1. h-BN in P63/mmc, N on B's site, net spin 0 μB at charge +2 and 1 μB at charge +1: DD-r²SCAN (remark: such values missed their lab check) vertical emission energy for radiative electron capture at charge state +2 5.54 eV, vertical photoionization energy for electron emission from charge state +1 6.59 eV, E_em^vert (h⁺ capture, initial q = +1) 0.14 eV, E_abs for hole photoemission to the valence band from q = +2 (vertical) 1.19 eV
2. wurtzite ZnO in P63mc, Cu on Zn's site next to Li on Zn's site, charge -1, spin 1/2, about Cs symmetry, nucleus: O with 1 Cu at 1.86 Å, 2 Zn at 1.94 Å and 1 Li at 2.03 Å, 1.86 Å from the atom with the most spin: DD-PBE0 on HSE06 geometries ¹⁷O Fermi contact term -32.8 MHz, axial component of the ¹⁷O hyperfine tensor, (A∥ − A_iso)/2 -20.7 MHz, ¹⁷O NQCC 3.51 MHz, net spin within the atom's Voronoi cell 0.120 electrons
3. Ga atom occupying an W site in amorphous Ru₄₆W₂₈N₂₆, mean of the per-site values: r²SCAN (remark: not checked against measurements; a learned potential made the glass; some hops end in hardly any well; only 2 sites gave a value; sites were chosen for an easy hop of the host's atom) E_m into a neighbouring V_W 0.32 eV
4. amorphous In-Ga-Zn-O (In:Ga:Zn = 2:3:1), O atom (bonded to 2 In and 2 Ga; to 2 In and 1 Ga without the defect; 2.81 Å from the defect) at an O vacancy with one H 2.5 Å away (charge -1; as H on metal; the missing O was bonded to 2 Ga and 1 Zn; the metals nearest to the vacant site are Ga at 1.4 Å, Zn at 1.6 Å, Ga at 2.9 Å, Ga at 3.4 Å and Zn at 3.4 Å): r²SCAN (remark: not checked against measurements; a learned potential made the glass; metals trap two of the electrons, and in HSE06 such forms are almost never as stable as charge +1; without the cell's charged background, about 0.2 eV higher per unit of positive charge; with the core hole its sign may differ) initial-state O 1s core-level binding energy shift relative to the O average in the defect-free film -0.03 eV, O 1s binding energy shift in the initial-state approximation, relative to the same atom without the defect 0.15 eV